DFT results

According to PET-OMAD-S+D3(BJ) (machine-learned potential), YSI (space group R-3m) has a Tr(κL)/3 at 300 K of 1.859 W/m-K, a κL perpendicular to c at 300 K of 2.351 W/m-K, a c-axis component of the lattice thermal conductivity tensor at 300 K of 0.875 W/m-K and a direction-averaged lattice contribution to the thermal conductivity at 300 K with every element isotopically pure of 1.864 W/m-K.
At the PET-OMAD-S+D3(BJ) (machine-learned potential) level, Al2B3N5 (space group Imm2) (under biaxial strain of +1% in the (001) plane) shows a Tr(κL)/3 at 300 K of 98.82 W/m-K and a direction-averaged lattice contribution to the thermal conductivity at 300 K with every element isotopically pure of 102.3 W/m-K.